Simulation summary

Q: What does r2SCAN give for Si on La's site next to Zr on La's site in hexagonal La2O3 (space group P-3m1) (charge +2, C1 but nearly Cs symmetry, further mode above the host's phonon bands: the only one, largest on an O with 1 Zr, 3 La and 3 O as neighbours)?
A: The harmonic wavenumber ν̃ is 586 cm⁻¹.

Q: What does r²SCAN-D4//ωB97X-D3(BJ) give for the gas-phase dissociative ionization e⁻ + YH(OiPr)2 → YH(OiPr)⁺ + OiPr + 2 e⁻ (remark: not checked against measurements)?
A: The minimum energy thermochemically required for the reaction at 0 K is 10.38 eV.

Task: estimate the r²SCAN+rVV10 result for AlN in the flat-layer P6_3/mmc-type hexagonal structure (planarity imposed), with Zn on 8.33% and Sn on 8.33% of cation sites (stress-free, Al$_{40}$Zn$_{4}$Sn$_{4}$N$_{48}$ SQS supercell, one configuration).
Answer: CN_eff(Al) 4.4, mean bond distance of Al to its bonded neighbours 1.944 Å, CN_eff(Zn) 4.6, mean bond distance of Zn to its bonded neighbours 2.070 Å, CN_eff(Sn) 4.7 and mean bond distance of Sn to its bonded neighbours 2.067 Å

Q: What does LAK on r²SCAN geometries give for an O atom (bonded to 1 In and 2 Zn; 3.29 Å from the defect) at interstitial H (charge -1; as a hydroxyl; nearest metals Zn at 2.5 Å, Ga at 2.7 Å, Zn at 2.7 Å, In at 2.9 Å and In at 2.9 Å) in amorphous In-Ga-Zn-O (In:Ga:Zn = 2:1:3) (remark: such values missed their lab check; a learned potential made the glass; it may ionize in a larger cell; metals trap two of the electrons, and in HSE06 such forms are almost never as stable as charge +1; includes a lasting rearrangement of the glass)?
A: The ¹⁷O quadrupole coupling constant (C_Q) is 3.10 MHz.

Task: estimate the r2SCAN result for an O atom (bonded to 1 In and 2 Ga; 2.56 Å from the defect) at interstitial H (charge -1; as a hydroxyl; nearest metals Ga at 2.4 Å, Ga at 2.6 Å, In at 2.7 Å, Ga at 2.9 Å and In at 2.9 Å) in In-Ga-O in the amorphous phase (In:Ga at. ratio 1:2) (remark: not checked against measurements; a learned potential made the glass; metals trap two of the electrons, and in HSE06 such forms are almost never as stable as charge +1; includes a lasting rearrangement of the glass; without the cell's charged background, about 0.2 eV higher per unit of positive charge; with the core hole its sign may differ).
Answer: initial-state O 1s core-level shift (CLS) from the mean O binding energy in the defect-free film -0.18 eV and defect-induced initial-state shift in the O 1s binding energy of the same atom -0.23 eV

Task: estimate the LAK on r²SCAN geometries result for an O atom (neighbours Ga at 1.85 Å (which has 4 O), Zn at 1.94 Å (4 O), Zn at 1.98 Å (4 O), Zn at 2.27 Å (3 O); 4.71 Å from the defect) at an O vacancy holding one H (charge 0; as H on metal; the missing O was bonded to 1 Ga and 3 Zn; nearest metals Zn at 1.9 Å, Zn at 2.1 Å, Ga at 2.1 Å, Zn at 3.0 Å and Ga at 3.3 Å) in Ga-Zn-O in the amorphous phase (Ga:Zn at. ratio 1:1) (remark: a learned potential made the glass; the structure isn't a minimum in HSE06; it may ionize in a larger cell; this form is never the stable one in HSE06).
Answer: s-orbital spin population in the atom's PAW sphere 0.011 electrons and p-projected spin density integrated over the atomic PAW sphere 0.035 electrons

Q: What does transition-state theory on RPBE with PBEsol's prefactor give for an isolated Nb atom adsorbed at the B-type ledge of Ru(0001) (triangular microfacet geometry) (remark: the same calculation in r2SCAN+rVV10 missed its lab check on barriers; the prefactor is assumed, and may be tenfold off)?
A: The per-path rate constant for interlayer exchange down the step at 25 °C is 22000 s⁻¹, the per-path rate constant for interlayer exchange down the step at 100 °C is 930000 s⁻¹, the per-path rate constant for interlayer exchange down the step at 250 °C is 6.8e+07 s⁻¹ and the per-path rate constant for interlayer exchange down the step at 400 °C is 7.4e+08 s⁻¹.

Task: estimate the PBE0-D3(BJ)//ωB97X-D3(BJ) result for the exchange reaction MoOCl$_{4}$(g) + In(CH$_{3}$)$_{3}$(g) → MoO(CH$_{3}$)Cl$_{3}$(g) + In(CH$_{3}$)$_{2}$Cl(g) (remark: not checked against measurements; part of the path wasn't followed, so the barrier may be higher).
Answer: 298 K enthalpy of the transition structure on the singlet PES relative to infinitely separated reactants -16.6 kJ/mol

Task: estimate the HISS result for the O-for-N substitution at a threefold N bonded to two Al and one Ga, close to the interface between Si$_{3}$N$_{4}$ and the polar faces of Al$_{0.25}$Ga$_{0.75}$N (depth 1.0 Å in the Al$_{0.25}$Ga$_{0.75}$N, N-polar (000$\bar{1}$) face against Si$_{3}$N$_{4}$, interface 2) (remark: one site in one model; not checked against measurements).
Answer: E$_{pass}$ with O$_{2}$ and N$_{2}$ molecules, E$_{F}$ at midgap of Al$_{0.25}$Ga$_{0.75}$N, negative means exothermic -4.45 eV

Task: estimate the HSE06 at r²SCAN's lattice result for a missing Ga atom complexed with a Si substitutional on In in CuAu-I ordered In$_{0.5}$Ga$_{0.5}$As (In and Ga in alternate (001) planes (the real alloy is mostly random), charge -2, C1 symmetry, local vibrational mode: the highest of 3).
Answer: ω$_{harm}$ (64-site cell, 1 k-point) 389 cm⁻¹

Q: What does HSE06-D3(BJ)//r²SCAN+rVV10 give for the etch step (*O)3SiF + H2O(g) → (*O)2SiF(OH) + *OH (H2O breaking the Si-O back bond) on α-SiO$_{2}$ (cristobalite) (101) functionalized with 4.9 NH$_{2}$ groups per nm² (periodic slab with a lateral area of 1.63 nm²) (remark: the surface is metastable, as it has a lower form)?
A: The calculated thin-slab bandgap (before the etch step, surface states included) is 5.92 eV, the vacuum-aligned HOMO level of the starting slab is -6.62 eV, the E$_{LUMO}$ (slab, before reaction, vs. vacuum) is -0.70 eV, the calculated thin-slab bandgap (transition state, surface states included) is 6.12 eV and the calculated thin-slab band gap including surface states with the products adsorbed is 6.10 eV.

Task: estimate the PBEsol on rescaled r²SCAN geometries result for interstitial Cl in CoSi (space group P213) (under 1 bar each of HCl and H2, if no compound forms) (remark: not checked against measurements; the small cell strains the interstitial, raising its energy).
Answer: log₁₀ solubility of Cl (Cl/host atomic ratio) at 100 °C -129.6, log₁₀ solubility of Cl (Cl/host atomic ratio) at 400 °C -74.3 and log₁₀ solubility of Cl (Cl/host atomic ratio) at 800 °C -48.5

Q: What does r2SCAN give for an O atom (bonded to 2 In and 1 Ga; 3.43 Å from the defect) at an O vacancy (charge 0; the missing O was bonded to 3 In; nearest metals In at 1.6 Å, In at 1.8 Å, In at 2.3 Å, Ga at 3.6 Å and In at 3.8 Å) in In-Ga-O in the amorphous phase (In:Ga at. ratio 3:1) (remark: such values missed their lab check; a learned potential made the glass; the sign means little, as η is near 1)?
A: The ¹⁷O quadrupole coupling constant (C_Q) is -3.88 MHz and the EFG tensor asymmetry is 0.94.

Task: estimate the HSE06 result for a Mn substitutional on Ti in anatase (titania) (charge 0, spin 3/2, about D2d symmetry, nucleus: Ti with 6 O at 1.91 to 1.99 Å, 3.02 Å from the atom with the most spin, mean of 4 alike).
Answer: net spin within the atom's Voronoi cell 0.006 electrons, s-orbital spin population in the atom's PAW sphere 0.001 electrons, p-projected spin magnetization within the atom's PAW sphere 0.001 electrons and integrated d spin density inside the atomic PAW sphere 0.005 electrons

Task: estimate the HSE06 result for a Ru substitutional on Zn in ordered Mg$_{0.5}$Zn$_{0.5}$O (space group Pmc2$_{1}$, no. 26) (ordered structure, atoms exchanged with the bulk elements) (remark: a hybrid suits this metal reservoir poorly; not checked against measurements).
Answer: formation energy with the Fermi level at midgap 3.21 eV, thermodynamically stable charge state at E$_{F}$ = E$_{VBM}$ + E$_{g}$/2 2 e, energy of formation for net charge +3 with the electron chemical potential at the VBM -1.04 eV, energy of formation for net charge +2 with the electron chemical potential at the VBM -0.66 eV, energy of formation for net charge +1 with the electron chemical potential at the VBM 1.29 eV and energy of formation for net charge 0 with the electron chemical potential at the VBM 3.90 eV

Q: What does rev-vdW-DF2 give for Al(hfac)Cl adsorbed on Al/Cu-terminated θ-CuAl2(101) (hfac: hexafluoroacetylacetonate)?
A: The d(Al_ads–Cu_surf), shortest is 2.37 Å, the nearest-neighbour distance from adsorbate Al to surface Al is 2.92 Å, the d(O_ads–Al_surf), shortest is 1.97 Å, the d(C_ads–Al_surf), shortest is 2.14 Å, the length of the Al–Cl bond in the adsorbed state is 2.11 Å and the max. Al-O bond length (adsorbate) is 1.86 Å.

Task: estimate the r²SCAN with semicore states result for an O atom (bonded to 1 In and 2 Ga at 1.83 to 2.09 Å) in In-Ga-O in the amorphous phase (In:Ga at. ratio 1:5) (defect-free, melt-quenched sample 6) (remark: such values missed their lab check; a learned potential made the glass).
Answer: ¹⁷O quadrupole coupling constant (C_Q) 5.28 MHz

Q: What does r²SCAN+rVV10 give for a polar orthorhombic Hf$_{0.5}$Zr$_{0.5}$O$_{2}$(111) thin film (space group Pca2_1) with rhodium (111) top and bottom electrodes shorted together (6 cation planes thick, ordered alloy, fcc Rh strained to fit the film, abrupt single-domain model, polarization counted from cubic fluorite, with 1/2 O added for each outermost cation at its top interface, polarized toward the top interface, at the interface that the polarization points away from) (remark: not checked against measurements)?
A: The distance between the film's outermost cation plane and the first electrode plane is 2.89 Å, the Δz$_{buckling}$ (first electrode layer) is 0.17 Å, the areal charge density σ of the nearer electrode half from Bader analysis is 1.13 e/nm², the ⟨q$_{Bader}$⟩ of the film's outermost O atoms is -1.22 e and the greatest out-of-plane protrusion of the film's O atoms past its interfacial cation layer is 1.01 Å.

Task: estimate the HSE06 result for Sc on Hf's site next to a vacancy of O in monoclinic HfO2 (space group P21/c) (on the O site with 3 Hf neighbours at a mean 2.08 Å, net spin 0 μB at charge +1 and 1 μB at charge 0, in a metastable form at charge 0) (remark: such values missed their lab check).
Answer: energy released on relaxing charge state +1 from the equilibrium geometry of charge state 0 to its own 1.29 eV, Huang-Rhys parameter for charge state +1, from the relaxed geometry of charge state 0 40, effective phonon energy at charge +1, +1/0 configuration coordinate 28 meV, energy released on relaxing charge state 0 from the equilibrium geometry of charge state +1 to its own 1.26 eV, Huang-Rhys parameter for charge state 0, from the relaxed geometry of charge state +1 37 and effective phonon energy at charge 0, +1/0 configuration coordinate 29 meV

Q: What does rev-vdW-DF2 give for CH3CHCH2 adsorbed on Al/Rh-terminated RhAl(110) precovered with 5.9 Al(CH3) per nm² (1.01 nm² cell) (remark: this method missed its lab check on clean surfaces)?
A: The binding energy to the surface (negative if bound) is -0.20 eV.

Task: estimate the r2SCAN result for Bi on Mg's site in MgZn3Se4 (space group P-43m) (an ordered alloy).
Answer: bismuth Bader net charge at a total defect charge of +1 1.12 e

Q: What does HSE06 give for the O self-interstitial complexed with an Y substitutional on Al in alpha-aluminium oxide (charge +1, spin 1/2, about C1 symmetry, nucleus: O with 3 Al at 1.82 to 1.95 Å and 1 Y at 2.08 Å, 2.38 Å from the atom with the most spin)?
A: The ¹⁷O principal hyperfine coupling constant (smallest in magnitude) is -1.12 MHz, the intermediate-magnitude principal value of the ¹⁷O hyperfine tensor is -1.19 MHz, the ¹⁷O principal hyperfine coupling constant (largest in magnitude) is -15.5 MHz and the core-polarization contribution to the ¹⁷O isotropic hyperfine coupling constant is 3.54 MHz.

Q: What does HSE06 give for V_O with 2 Al replacing 2 adjacent Hf near the a-HfO$_{2}$/a-InGaZnO$_{4}$ interface (5.7 angstroms inside the HfO$_{2}$ (amorphous) from interface 1) (remark: one site in one model; the defect moves or rebonds away from this site)?
A: The total spin magnetisation in charge state 0 is 0.00 μ_B.

Task: estimate the PBEsol result for an isolated S adatom on a 1T-PtSe$_{2}$ monolayer (remark: not checked against measurements).
Answer: adatom adsorption energy, E$_{ads}$ = E(slab+atom) − E(slab) − E(atom) -2.404 eV